First-principles data

compound & symmetry & case & method & result \\
\hline
ThSbTe & P4/nmm & (100) in-plane biaxial strain of -2% & PBEsol & strain energy 6.438 meV/atom; average in-plane stress (tensile positive) -1.959 GPa \\
titanium tungsten oxide TiWO$_5$ & Cc & (100) in-plane biaxial strain of +0.8% & PET-MAD-S 1.6 (machine-learned potential) & strain energy 1.014 meV/atom; average in-plane stress (tensile positive) 1.760 GPa \\
SnHgTeSe & - & sheet, +1.5% uniaxial strain in its plane, at right angles to a shortest lattice vector & PBE & strain energy 1.464 meV/atom; 2D uniaxial stress σ (positive in tension) 0.711 N/m \\
zinc-blende BP & F$\bar{4}$3m & (001) in-plane biaxial strain of +1.5% & PET-OMat-S (machine-learned potential) & strain energy 5.509 meV/atom; average in-plane stress (tensile positive) 4.967 GPa \\
Zr3Ti3C2N4 & Cm & +2% uniaxial strain along [010] & PET-MAD-S 1.6 (machine-learned potential) & strain energy 4.802 meV/atom; σ$_{uniaxial}$ (tensile > 0) 7.013 GPa \\
zinc tin oxide ZnSnO$_3$ & R3c & (0001) in-plane biaxial strain of +2% & PET-OMAD-S (machine-learned potential) & strain energy 8.829 meV/atom; average in-plane stress (tensile positive) 6.223 GPa \\
hafnium niobium carbide HfNbC$_2$ & P4/mmm & (001) in-plane biaxial strain of +1.5% & PET-OMat-S (machine-learned potential) & strain energy 9.663 meV/atom; average in-plane stress (tensile positive) 8.361 GPa \\
ZnGeN$_2$ & R3m & (0001) in-plane biaxial strain of +0.8% & PBEsol & strain energy 1.541 meV/atom; average in-plane stress (tensile positive) 2.819 GPa \\